{"compound": "bare Ag(111)", "system": "Cl atom (in ClMoO2; bonded to Mo) of the adsorbed product of the step MoO2Cl2 → MoO2Cl* + Cl*, coverage 0.87 per nm²", "method": "PBEsol ΔSCF on r2SCAN+rVV10 geometries", "remark": "not checked against measurements; the product may have lower forms", "core-level Cl 2p3/2 binding-energy shift (relative to Cl bonded to Mo in gaseous MoO2Cl2, after adding the adsorbate-free surface's work function) [eV]": -3.40}
{"compound": "α-cristobalite SiO2(101) with a surface OCH3 density of 4.9 nm⁻²", "system": "Cl atom (in CH3AlCl; bonded to Al) of reacted AlMe2Cl (split into CH3AlCl (on O) and C2H6 (with CH3 from the slab, with no bond to the surface)), surface coverage 0.61 nm⁻²", "method": "PBEsol ΔSCF on r2SCAN+rVV10 geometries", "remark": "not checked against measurements; other products may be lower", "core-level Cl 2p3/2 binding-energy shift (relative to Cl bonded to Al in gaseous AlMe2Cl) [eV]": -2.03}
{"compound": "clean (0001) surface of cobalt", "system": "Cl atom (bonded to 3 Co of the surface; one of 2 alike) of the adsorbed product of the step TiCl3* → TiCl2* + Cl* (earlier: TiCl4 dissociates at its bond to Cl), surface coverage 1.19 nm⁻²", "method": "PBEsol ΔSCF on r2SCAN+rVV10 geometries", "remark": "not checked against measurements; the product may have lower forms", "core-level Cl 2p3/2 binding-energy shift (relative to Cl bonded to Ti in gaseous TiCl4, after adding the adsorbate-free surface's work function) [eV]": -2.25}
{"compound": "distorted cubic TaN(100) without adsorbates", "system": "Cl atom (bonded to Si, and to Ta of the surface; one of 3 alike) of intact adsorbed SiCl4, surface coverage 0.65 nm⁻²", "method": "PBEsol ΔSCF on r2SCAN+rVV10 geometries", "remark": "not checked against measurements; the thin slab distorts; the surface is metastable, as it has a lower form; partly dissociated, with a bond stretched by over 18%; the slab is probably too thin, so it may be 0.4 eV off; at best metastable, as a reacted form is lower", "core-level Cl 2p3/2 binding-energy shift (relative to Cl bonded to Si in gaseous SiCl4, after adding the adsorbate-free surface's work function) [eV]": -3.94}